Calculated properties

With transition-state theory with Eckart tunneling on PBE0-D3(BJ)//ωB97X-D3(BJ), we obtain for InClI2 + HI → InI3 + HCl (gas-phase protonolysis) (remark: the same calculation in ωB97M-V missed its lab check on rates; overstated, as the saddle lies below the reactants) a log10 of the high-pressure-limit rate constant (cm³ molecule⁻¹ s⁻¹) at 100 °C of -10.6, a log10 of the high-pressure-limit rate constant (cm³ molecule⁻¹ s⁻¹) at 200 °C of -11.2, a log10 of the high-pressure-limit rate constant (cm³ molecule⁻¹ s⁻¹) at 300 °C of -11.6 and a log10 of the high-pressure-limit rate constant (cm³ molecule⁻¹ s⁻¹) at 400 °C of -11.9.

With LAK on r²SCAN+rVV10 geometries, we obtain for γ-InSe (R3m) with Si on 3.12% of the In sites (5.3×10²⁰ cm⁻³) (bulk layered crystal, periodic array of neutral dopants, site beside 3 Se and 1 In (in its layer's upper half, along z), at the undoped r2SCAN+rVV10 lattice, site symmetry 3m, no spin-orbit coupling) (remark: not checked against measurements; another form is close in energy, and other methods may prefer it) an EF relative to the CB edge (undoped host, rigid bands, equal number of added electrons) of 0.649 eV and a DOS at the Fermi level in the rigid-band approximation (undoped host, same electron density) of 5.2e+21 per eV per cm³.

Calculations on a shorted capacitor of wurtzite AlN (0001) between O-ended RuO2(101) electrodes (8 cation planes thick, rutile RuO2 strained to fit the film, single domain, polarized from bottom to top, with one N moved from the film's outermost layer into the electrode at the top interface, one per 50 Å², neutral cell) with PBEsol with a finer k-mesh on r²SCAN+rVV10 geometries (remark: not checked against measurements; an electrode reconstructed) yield an energy change on moving that nitrogen atom into the electrode of 5.99 eV.

With DFT-r2SCAN, we obtain for the H-Ti pair (H_i–Ti_Hf) in HZO (Pc) (polar orthorhombic phase, Hf and Zr in alternate (001) planes, charge 0, C1 symmetry, local vibrational mode: the 3rd highest of 3, a bend or wag of H across its bond to O) (remark: may lie within the host's longitudinal optical band) a mode kinetic energy fraction on the defect H of 0.72 and a squared amplitude of the normalised mass-weighted eigenvector on one O atom at a distance of 0.97 Å from the defect H of 0.08.

Calculations on an Al atom (bonded to 5 O at 1.79 to 2.04 Å; 4.8 Å into the amorphous Al2O3 from the electrode's outer plane) in a stack of amorphous Al2O3 between Mo(110) electrodes with LAK ΔSCF on r²SCAN geometries (remark: atoms' shifts narrowly missed their lab check; one small model of the interface; the stack has a lower, rebuilt form; the oxide's binding energies are probably too high) yield an Al 2p core-electron binding energy (CEBE) from the Fermi level, with one-line calibration to experiment of 75.22 eV.

Calculations on the C interstitial (C_i) in gold (Fm-3m) (under 1 bar each of CH4 and H2, if no compound forms) with DFT-r2SCAN (remark: this method missed its lab check on heats of solution) yield a log10 of the carbon solubility (atoms per host atom) at 100 °C of -65.2, a log10 of the carbon solubility (atoms per host atom) at 400 °C of -33.7 and a log10 of the carbon solubility (atoms per host atom) at 800 °C of -18.8.

With DFT-r2SCAN, we obtain for an O atom (bonded to 3 In; 3.66 Å from the defect) at an O vacancy (charge +2; the missing O was bonded to 4 In; nearest metals In at 2.0 Å, In at 2.3 Å, In at 2.5 Å, In at 2.6 Å and In at 3.1 Å) in amorphous In-Ga-Zn oxide (In:Ga:Zn = 4:1:1) (remark: not checked against measurements; a learned potential made the glass; includes a lasting rearrangement of the glass; without the cell's charged background, about 0.2 eV higher per unit of positive charge; with the core hole its sign may differ) an initial-state O 1s core-level binding energy shift relative to the O average in the defect-free film of 0.04 eV and an initial-state O 1s core-level binding energy shift relative to the same atom in the defect-free structure of -0.19 eV.

With rev-vdW-DF2, we obtain for the band of the O-H stretch of OH bonded to Ga and In (one mode per cell) at the reacting site after the step O-H* + O-SiH2(NHtBu)* → (O)2SiH2* + tBuNH2 (earlier: SiH2(NHtBu)2 binds at O-H and loses NHtBu as tBuNH2) on a-InGaZnO4 (6.9 OH/nm²) (1.2 nm² cell) (remark: such values missed their lab check in r2SCAN+rVV10; one small patch, and a learned potential made the glass; the product may have lower forms) a harmonic vibrational wavenumber ν̃ of 3635 cm^-1.

Calculations on a C atom (in C6H19N3Sb; bonded to 3 H and N; C-N 1.48 Å; one of 2 alike) of reacted Sb(NMe2)3 (turned into C6H19N3Sb (with H from the slab, on O)) on α-cristobalite SiO2 (101) with silanol number αOH = 4.9 nm⁻² (single silanols) (coverage 0.61 per nm²) with r²SCAN ΔSCF on r²SCAN+rVV10 geometries (remark: not checked against measurements; other products may be lower; less sure, as electrons probably drifted into a level that the hole pulls down) yield a core-level C 1s binding-energy shift (relative to C bonded to 3 H and N in gaseous Sb(NMe2)3) of 0.86 eV.

With r²SCAN with HSE06 band edges, we obtain for the Cr interstitial (Cr_i) in MgZn7Se8 (F-43m) (an ordered alloy) (remark: a lower state may be missing; such peaks were too low in GaN) a photoluminescence peak energy for radiative recombination of a conduction-band electron with the defect in charge state +2 of 1.18 eV.

With r²SCAN+rVV10, we obtain for a C atom (bonded to O and 3 C; one of 4 alike) of intact adsorbed Hf(OtBu)4 on OH-terminated amorphous Al2O3 (7.2 OH nm⁻²) (coverage 0.45 per nm²) (remark: one small patch, and a learned potential made the glass; the surface is metastable, as it has a lower form; partly dissociated, with a bond stretched by over 18%; a bond of the surface opens) a C–O bond length of 1.41 Å, a C–C bond length of 1.53 Å and a perpendicular height above the outermost heavy atom of the adsorbate-free substrate of 2.6 Å.

Calculations on a surface N atom (bonded to 4 Ta, and to Hf of the adsorbate; 0.2 Å above the adsorbate-free surface's top heavy atom) beside intact adsorbed Hf(NEtMe)4 on structurally distorted (100)-oriented cubic TaN with a bare surface (coverage 0.65 per nm²) with r²SCAN ΔSCF on r²SCAN+rVV10 geometries (remark: its lab check passed, but had no case like this; the thin slab distorts; the surface is metastable, as it has a lower form; the slab is probably too thin, so it may be 0.4 eV off) yield an EB(N 1s) (EF = 0, calibrated to one experimental line) of 397.83 eV, a N 1s BE shift from the substrate signal of -0.59 eV, a ΔBE_initial(N 1s) vs. substrate peak of -0.72 eV and a final-state (screening) contribution to the N 1s binding energy shift from the substrate line of 0.13 eV.

Calculations on an MFM capacitor at V = 0 (film: Pca21 ZrO2 (001), both electrodes: MoN (0001) with Mo termination) (8 cation planes thick, NiAs-type MoN strained to fit the film, abrupt single-domain model, polarization counted from cubic fluorite) with TASK on r²SCAN+rVV10 geometries (remark: the same calculation in r2SCAN+rVV10 missed its lab check; the electrode is strained by up to 7.6%; includes any change in the interface's bonding) yield a change in the interfacial barrier EC − EF on ferroelectric switching (P away from minus toward the electrode) of -0.98 eV.

With rev-vdW-DF2//r²SCAN+rVV10, we obtain for the etch step (*Ge)GeCl3 + *Ge-Cl → *Ge-*Ge + GeCl4(g), where the two that stay were already bonded before the step (GeCl4 leaving, with a neighbour's Cl; once the site has reacted with 2 HCl) on Ge(111), with one Cl on each top Ge atom (1.25 nm² cell) (remark: r2SCAN+rVV10 missed its lab check on barriers; includes the strain of a crowded layer; its electronic state is in doubt) an E_act of 0.11 eV and a largest cumulative energy rise from any state to a later one on the reaction and desorption pathway of 0.31 eV.

Calculations on the Cu interstitial (Cu_i) in niobium disilicide (P6_222) with optB86b-vdW on r²SCAN geometries (remark: not checked against measurements) yield a Cu defect formation energy (reference: elemental bulk Cu) of 2.13 eV.

Calculations on the second transition state in the aqueous cleavage of the Si-Ge bond of Si(GeH3)3-GeH3 (a cluster model of SiGe) by HF2⁻ with NH4⁺ (3 further explicit waters, etchant at 1 mol/L, its parts already together, direct path with no adduct; at this point: H transfer) with ωB97M-V/SMD//B3LYP-D4 yield a Wiberg bond order between the central Si and the leaving Ge of 0.04, an IAO charge on the central Si atom of 0.63 e and an IAO charge on the leaving Ge of -0.07 e.

With r²SCAN + harmonic transition-state theory, we obtain for Ar diffusing interstitially in IrAl (Pm-3m) (under 1 bar of Ar, as if the solution stayed dilute and no compound formed) (remark: not checked against measurements; the real crystal is probably full of vacancies, unlike this ideal one; the small cell strains the interstitial, raising its energy; the small cell strains the saddle, raising its energy) a base-10 logarithm of the permeability in atoms per meter per second at 100 °C of -194.7, a base-10 logarithm of the permeability in atoms per meter per second at 400 °C of -101.0 and a base-10 logarithm of the permeability in atoms per meter per second at 800 °C of -57.6.

With BEEF-vdW on rev-vdW-DF2 geometries, we obtain for an ordered monolayer of the sulfonic acid C6H6O3S (R-SO3H → RSO3* + ½ H2, R = phenyl) on (110) face of bare molybdenum (remark: not checked against measurements; a small difference, which magnifies errors) a reaction energy ΔEr per molecule inserted into the monolayer (from 3.58 to 4.09 molecules/nm², negative if downhill) of -3.2 eV and a reaction energy ΔEr per molecule inserted into the monolayer (from 4.09 to 4.77 molecules/nm², negative if downhill) of -1.7 eV.

Calculations on Co_2 cluster on the clean RuAl(110) surface (lowest flat-lying form) with DFT-PBEsol yield a d_min(Co-Co) in the cluster of 2.57 Å, a nearest-neighbor distance to a surface Al atom of 2.29 Å, a Bader net charge on the supported cluster (positive = electron-deficient) of -0.48 e, a net spin magnetisation of the cluster by Hirshfeld partitioning of 3.4 μ_B and an E_adh (vs. isolated cluster at its as-adsorbed geometry, positive if bound) of 7.48 eV.

With RPBE//rev-vdW-DF2, we obtain for the reaction cyclo[CH(CH3)CH2CH2CH2CH2]* → cyclo[C(CH3)CH2CH2CH2CH2]* + H* on Si-terminated ZrSi2(021) (axes c < a < b) a transition-state energy referenced to the vapour-phase reactant of 1.59 eV.

With PBEsol on rescaled r²SCAN geometries, we obtain for a free-standing 1.82 nm thick (110) film of TiSi2 (Cmcm) (32 atomic layers, both faces Si-terminated and cut 0.40 Å above the next Si layer, 300 K, current along [1-10]) (remark: not checked against measurements) a Sharvin conductance per unit width with EF shifted by -0.2 eV of 3.47 G₀/nm, a Sharvin conductance per unit width with EF shifted by -0.1 eV of 3.58 G₀/nm, a Sharvin conductance per unit width with EF shifted by +0.1 eV of 5.72 G₀/nm and a Sharvin conductance per unit width with EF shifted by +0.2 eV of 6.09 G₀/nm.

Calculations on the P-P pair (PTe–PTe) in cadmium telluride (charge +2, C1 symmetry, local vibrational mode: the 3rd highest of 7 found about its light atoms, shared by the defect's P and P) with HSE06 at r²SCAN's lattice yield a harmonic frequency calculated in the 64-atom host supercell with one k-point of 321 cm^-1.

With PBEsol ΔSCF on r²SCAN+rVV10 geometries, we obtain for a C atom (in C5HF6O2; bonded to 3 F and C; C-F 1.33 to 1.35 Å, C-C 1.54 Å) of reacted hexafluoroacetylacetone (enol) (split into C5HF6O2 (on Y) and H (on O)) on fluorinated bixbyite Y2O3(111) surface (3.1 bridging F/nm²) (coverage 0.52 per nm²) (remark: its lab check passed, but had no case like this; other products may be lower; less sure, as electrons probably drifted into a level that the hole pulls down) a BE(C 1s) relative to E_vac of the surface prior to adsorption (single-line experimental calibration) of 297.22 eV.

Calculations on a single Pt adatom on Ir(111) under 1.5% of biaxial compression with RPBE (remark: not checked against measurements) yield an Ed (hopping, easiest direction) of 0.250 eV.